Calculated properties

A free-standing 0.59 nm thick (001) film of TaAs (I41md) (4 atomic layers, unlike faces with the top one Ta-terminated, with 8.4 H atoms/nm² adsorbed in an ordered layer on the top face, 300 K, current along the less conductive in-plane <100> axis) was studied in PBEsol on rescaled r²SCAN geometries (remark: not checked against measurements; functionals differ widely on its moments), where its ballistic conductance per width (Fermi level shifted by -0.2 eV) equals 3.41 G₀/nm, its ballistic conductance per width (Fermi level shifted by -0.1 eV) equals 2.63 G₀/nm, its ballistic conductance per width (Fermi level shifted by +0.1 eV) equals 3.23 G₀/nm and its ballistic conductance per width (Fermi level shifted by +0.2 eV) equals 2.07 G₀/nm.